tetragonal Pt1 Ti5 Zn2 [I4/mmm, #139] by PBEsol => cell parameter a 3.812 Å, cell length c 16.76 Å, crystal density 7.709 g cm⁻³, nearest-neighbor distance averaged over all atoms 2.695 Å, shortest interatomic distance 2.695 Å
orthorhombic Al1 Ca1 Ni1(010) [Pbcm, #57], 3.7 Å film by vdW-DF2 => calculated energy gap 0.00 eV
orthorhombic copper germanate [Pmma, #51], free-standing 2D crystal, 1 layer by rVV10 (remark: not the ground state) => ionization potential 6.35 eV
trigonal Cs2 H6 Mn1 Na1(11-20) [P-3m1, #164], 9.3 Å film by HSE06 => largest atomic spin magnetic moment 1.787 μ_B
monoclinic Au4 Pd3 Y1 [C2/m, #12], neutral yttrium on the palladium site (next to 8 Au and 4 Pd), 32-atom cell, from the pure elements by r2SCAN => defect formation enthalpy ΔHf -2.50 eV
MgCd2Sn2Se5 [Cm], neutral Sn vacancy (site 2 of 2), 30-atom cell by r2SCAN+SOC => DOS near EF (about ±0.4 eV) 0.226 states/eV per atom
tetragonal Al2 Cr1 Mn1(110) [P4mm, #99], 4.1 Å film by PBEsol (remark: doubtful) => work function Φ 4.58 eV
Cl1 Li1 O2, free-standing 2D crystal by HSE06 => ionization potential 6.21 eV
triclinic ordered Al0.5Ga1.5Te5 [P1, #1] by TASK => directionally averaged hole effective mass (harmonic mean) 0.368 m₀
monoclinic As8 Ge3 Hg2 Mg2 Pb1 [C2, #5] by PET-OMat-S (machine-learned potential) => cell volume per atom 27.2 A^3/atom
rhombohedral Ga1 In3 Mg2 O8 [R-3m, #166], neutral gallium vacancy defect, 56-atom cell by r2SCAN => total magnetic moment per cell 3 μ_B, largest atomic spin magnetic moment 0.368 μ_B
orthorhombic Hg1 S3 Zn2(100) [Imm2, #44], 7.8 Å film by r2SCAN => surface formation energy 0.40 J m⁻²
hexagonal Al3 Ge2 Mg3 Zn1(10-10) [P-62m, #189], 11.7 Å film by r2SCAN+rVV10 => work function Φ 3.77 eV
orthorhombic Ba4 Ga3 Ge1 [Pmm2, #25] by r2SCAN => cell parameter a 4.427 Å, lattice parameter b 4.987 Å, cell length c 12.68 Å
rhombohedral Au1 Pd2 Sn4(10-11) [R-3m, #166], 3.7 Å film by HSE06 => DOS near EF (about ±0.2 eV) 0.540 states/eV per atom
Hf2Se3 [R-3] by r2SCAN => cell volume per atom 22.8 A^3/atom